Computed values

- an O vacancy with added H near the interface of Al2O3 on GaN(0001), 1.1 Å into the amorphous Al2O3 from interface 2, the N face, (000-1), of GaN against Al2O3: hybrid DFT (HSE06) (remark: one site in one model; the passivant doesn't stay bonded at the defect; its depth differs with its charge; this method missed its lab check) a_iso (27Al, atom with the most spin, q = +2) 399.8 MHz